InGaZnO4 (amorphous, low density, 4.75 g/cm³), Ga atom (bonded to 4 O; 3.65 Å from the defect) at an O vacancy (charge +2; the missing O was bonded to 1 In and 2 Ga; nearest metals In at 2.0 Å, Ga at 2.7 Å, Ga at 3.0 Å, Ga at 3.2 Å and Ga at 3.7 Å) by r2SCAN (remark: such values missed their lab check; a learned potential made the glass; includes a lasting rearrangement of the glass) → quadrupole interaction constant C_Q of the ⁷¹Ga nucleus -17.5 MHz, electric-field-gradient (EFG) asymmetry η 0.52
amorphous Ga2O3, Ga atom (bonded to 4 O; to 5 O without the defect; 3.21 Å from the defect) at an O vacancy (charge 0; the missing O was bonded to 3 Ga; nearest metals Ga at 1.7 Å, Ga at 1.9 Å, Ga at 3.1 Å, Ga at 3.2 Å and Ga at 3.7 Å) by HSE06 on r2SCAN geometries (remark: such values missed their lab check; a learned potential made the glass; includes a lasting rearrangement of the glass) → quadrupole interaction constant C_Q of the ⁷¹Ga nucleus -16.4 MHz